crystal  space group  case  method  remark  result
monoclinic zirconia  P21/c  magnesium atom occupying a zirconium lattice site (Mg_Zr), ground-state configuration in each charge state  HSE06  not checked against measurements  change in formation energy at a hydrostatic volume change of -1.5% (charge 0) -3 meV; change in formation energy at a hydrostatic volume change of +1.5% (charge 0) 27 meV; change in formation energy at -2% biaxial strain in the (001) plane (charge 0) -94 meV; change in formation energy at +2% biaxial strain in the (001) plane (charge 0) 11 meV; change in formation energy at -1% strain under uniaxial stress along [100] (charge 0) 31 meV; change in formation energy at +1% strain under uniaxial stress along [100] (charge 0) -26 meV
F⁻-mediated splitting of Sn(OH)3-OSn(OH)3 (SnO2 model cluster) at its Sn–O bond under aqueous conditions  -  alternative path (not the lowest found) with the incoming ligand adding to the metal first, 4 extra explicit waters, 1 M etchant  LC-ωPBE-D3(BJ)/SMD//B3LYP-D4  this method missed its lab check; the metal has fewer neighbors than in many solids, so may react far more easily than its film; the metal may hold too few waters; ωB97M-V's barriers on metals are below measured ones; forms with a further bridge, which can be much lower, were left out  Gibbs energy barrier at 25 °C (largest rise from the reactants or any minimum reached first) 54.8 kJ/mol